| Crystal | Space group | System | Method | Remark | Result |
|---|---|---|---|---|---|
| BeSeO4 | I-4 | - | LAK | doubtful | hole effective mass (harmonic mean over directions) 2.650 m_0 |
| brannerite-type V2CdO6 | - | (010)-plane biaxial strain: +3%, cell clamped out of plane | AM05 | - | hole effective mass (harmonic mean over directions) 1.338 m_0; E_strain 10.15 meV per atom; ⟨σ∥⟩ (tension positive) 3.809 GPa |
| SnHf2O6 | P-3m1 | - | DFT-r2SCAN | - | hole effective mass (harmonic mean over directions) 0.964 m_0 |
| GaAl3N4 | P-4m2 | -1.2% biaxial strain in the (110) plane | DFT-r2SCAN | doubtful | hole effective mass (harmonic mean over directions) 0.707 m_0 |
| GeSi3 | Pmm2 | - | GFN1-xTB (tight binding) | doubtful: the gap is so narrow that the bands may be inverted | hole effective mass (harmonic mean over directions) 0.236 m_0 |
| cubic perovskite CsCdF3 | Pm-3m | - | PBE+D3 | doubtful | hole effective mass (harmonic mean over directions) 1.162 m_0 |
| Pb2SbNbO6 | Amm2 | +1.2% isotropic strain within the (001) plane | DFT-PBEsol | - | hole effective mass (harmonic mean over directions) 0.447 m_0; E_strain 1.424 meV per atom; ⟨σ∥⟩ (tension positive) 1.325 GPa |
| rhodochrosite (MnCO3) | R-3c | - | DFT-PBEsol | doubtful | hole effective mass (harmonic mean over directions) 3.152 m_0 |